DFT results

At the r2SCAN+SOC level, Ge substituting for Ga (next to 3 As and 1 P) in Ga2AlPAs2 [C2] (1 in 12) shows a calculated maximum bandgap in the neighbourhood of the Fermi energy of 0.992 eV and a calculated HOMO-LUMO gap of 0.000 eV.
At the DFT (PBEsol) level, Te replacing Br (Te_Br) (3-fold site) in KBr2Cl [Cm] (1 in 16) shows an a-axis length of 10.16 Å, a lattice parameter b of 4.661 Å, a lattice constant c of 6.344 Å, a mean shortest interatomic distance from the doping site of 2.540 Å and a change in average atomic volume of 1.239 %.
At the r2SCAN meta-GGA level, a neutral vacancy on the Cd sublattice (V_Cd) (site 4 of 4) in Cd4HgZnS6 [P3m1] (36-atom cell, from the pure elements) shows a ΔE_f of 4.29 eV.
According to MS-B86bl, Pb substituting for In in MgRh3In2 [P-3m1] (1 in 12) has a DOS within ~0.4 eV of E_F of 0.270 states/eV per atom.
According to EV93, the neutral Yb self-interstitial (Yb_i) in CsYbCoS3 [Cmcm] (36-atom cell) (remark: doubtful; 4f moments left out) has a DOS within ~0.4 eV of E_F of 0.445 states/eV per atom, a spin polarization ratio near the Fermi energy of -22.07 %, a net magnetic moment of the simulation cell (spin only) of 11.93 μ_B and a max. atomic spin moment m_s of 2.347 μ_B.
According to r2SCAN meta-GGA, AgCuGa4 (101) [P4/mmm] (6.8 Å film) has a mean NN distance of 2.473 Å, a slab thickness d between the centres of the outermost atoms of 5.001 Å and a separation of the closest pair of atoms of 2.417 Å.
According to HSE03, the (10-10) surface of Mg3La3AuIn2 [P-62m] (19.9 Å film) (remark: doubtful: it includes the strain energy of another functional's geometry) has a surface formation energy of 1.05 J m-2.
At the vdW-DF3-opt1 level, Al2Se2Te [I41md] shows a calculated maximum bandgap in the neighbourhood of the Fermi energy of 2.439 eV and a calculated HOMO-LUMO gap of 2.439 eV.